Simulation summary

We ran r²SCAN on ZrNi2Ga/AlSb (001) and found that its interface energy per unit area is 0.43 J/m2.
When a film of GaAs (110) on SrTiO3 (110) is calculated with r2SCAN+rVV10, the W_sep is 1.17 J/m2, the d_min (film–substrate) is 1.96 angstrom and the potential step due to the interface dipole is 1.12 eV.